Computed values

compound & symmetry & system & functional & result \\
\hline
La$_{3}$BSb & Pm-3m & (100) surface plane & DFT (r2SCAN) & surface formation energy 0.63 J m-2 \\
PtSi$_{15}$O$_{32}$ & C2/m & - & r²SCAN0 & calculated bandgap 6.12 eV \\